Computed values

When Sb2Te3 [No. 12] is calculated with r2SCAN+SOC (remark: The undoped crystal's own electrons and holes change the coefficient by 10 μV/K or more up to 10¹⁹ per cm³ at 600 K and up to 10²⁰ at 900 K, and the second set's often at heavier doping and lower temperature too. Those values, of which some even have their sign reversed, hang on the gap, and on giving electrons and holes the same relaxation time. r2SCAN usually makes a gap too narrow. HSE06 gives these bands a gap of 0.38 eV), the Seebeck coefficient α without doping (third most conductive axis, T = 300 K) is -392 μV K⁻¹, the Seebeck coefficient α without doping (third most conductive axis, T = 600 K) is -113 μV K⁻¹ and the Seebeck coefficient α without doping (third most conductive axis, T = 900 K) is -6 μV K⁻¹.